[r2SCAN+U] BaMo(BO3)2 in P-1: electrons per atom (filled shells, O 2p) = 5.0, band centre from the valence band top (filled shells, O 2p) = -3.96 eV
[r²SCAN] orthorhombic LaMgPdZn2 in Imm2: electrons per atom (filled shells, La 5d) = 2.5, band centre from the Fermi level (filled shells, La 5d) = -2.11 eV, electrons per atom (filled shells, La 4f) = 0.2, band centre from the Fermi level (filled shells, La 4f) = -1.67 eV, electrons per atom (filled shells, Pd 4d) = 9.4, band centre from the Fermi level (filled shells, Pd 4d) = -3.35 eV
[r²SCAN] tetragonal Sc3MgPt4 in P4/mmm: electrons per atom (filled shells, Sc 3d) = 1.8, band centre from the Fermi level (filled shells, Sc 3d) = -3.14 eV, electrons per atom (filled shells, Pt 5d) = 9.1, band centre from the Fermi level (filled shells, Pt 5d) = -3.72 eV
[r²SCAN] hexagonal Hf6Ga2Al in P-62m: electrons per atom (filled shells, Al 3p) = 2.5, band centre from the Fermi level (filled shells, Al 3p) = -2.08 eV